Calculations on MoSnMn2O7 in #8 with MACE-MPA-0 (machine-learned potential) (remark: doubtful: it relaxed to a cell whose proportions differ from the given one's by over 8%) yield a bulk elastic modulus of 85 GPa.

With PW91, we obtain for Cs in Im-3m a bulk elastic modulus of 2 GPa. When it is measured, the bulk modulus is 2 GPa (300 K).

With Stillinger-Weber (force field), we obtain for ZnHgSTe in #156 a bulk elastic modulus of 64 GPa.

With PET-MAD-S 1.6 (machine-learned potential), we obtain for ZnSiN2 in #156 a bulk elastic modulus of 185 GPa.

Calculations on CuCo2Ni in R-3m with PET-OMat-S (machine-learned potential) yield a bulk elastic modulus of 186 GPa.

Calculations on InNaF4 in #166 with PET-MAD-S 1.6 (machine-learned potential) yield a bulk elastic modulus of 69 GPa.

With Stillinger-Weber (force field), we obtain for Hg4SeS3 in P-43m a bulk elastic modulus of 64 GPa.

Calculations on MgTa11Si8 in P4/m with PET-OMat-S (machine-learned potential) yield a bulk elastic modulus of 190 GPa.

With PBE+D3, we obtain for In3AsSb2 in I-4m2 a bulk elastic modulus of 44 GPa.

With SevenNet-0 (machine-learned potential), we obtain for Al2RhNi in #123 a bulk elastic modulus of 178 GPa.

With MACE-MPA-0 (machine-learned potential), we obtain for Mo2W2Ge3Si5 in #38 a bulk elastic modulus of 225 GPa.

Calculations on Ti in #225 with CHGNet 0.3.0 (machine-learned potential) yield a bulk elastic modulus of 84 GPa. As measured, Ti (P63/mmc) has a bulk modulus of 105.1 GPa (300 K).

Calculations on SmLuTe2 in #166 with PET-OMat-S (machine-learned potential) yield a bulk elastic modulus of 61 GPa.

Calculations on SnZrHfO6 in #156 with MACE-MPA-0 (machine-learned potential) yield a bulk elastic modulus of 242 GPa.

Calculations on Mg3SSe2 in Imm2 with PET-MAD-S 1.6 (machine-learned potential) yield a bulk elastic modulus of 50 GPa.

Calculations on BiSbI6 in #146 with PET-MAD-S 1.6+D3(BJ) (machine-learned potential) yield a bulk elastic modulus of 12 GPa.

With GGA-PBE, we obtain for CuPt-ordered AlGaAs2 a bulk elastic modulus of 64 GPa.

Calculations on HfZn2SiO6 in #146 with SevenNet-l3i5+D3(BJ) (machine-learned potential) yield a bulk elastic modulus of 218 GPa.

With PET-OMat-S (machine-learned potential), we obtain for TiSiC2 in #186 a bulk elastic modulus of 173 GPa.

With rigid-ion Morse (force field), we obtain for MnSiO3 in #148 a bulk elastic modulus of 163 GPa. Measurements on MnSiO3 (clinopyroxene P21/c) find a bulk modulus of 102 GPa.

Calculations on In2PAs in P-4m2 with GFN1-xTB (tight binding) yield a bulk elastic modulus of 60 GPa.

With MACE-MPA-0 (machine-learned potential), we obtain for Rb6BiAs in P4/mmm a bulk elastic modulus of 13 GPa.

With PET-OMat-S+D3(BJ) (machine-learned potential), we obtain for TlGaS2 in P-6m2 a bulk elastic modulus of 32 GPa.

With PET-MAD-S 1.6 (machine-learned potential), we obtain for NbRu2Ag in Fm-3m a bulk elastic modulus of 210 GPa.